Calculated properties

| Formula | Space group | Functional | Calculated band gap [eV] | experiment |
|---|---|---|---|---|
| Tl6SI4 | P4/mnc | DFT-PBE | 1.83 | band gap = 2.04 eV (direct) |
| A15 SnV₃ | Pm3̄n | r²SCAN+rVV10 | 0.00 | band gap = 0 eV (A15, a metal, no gap) |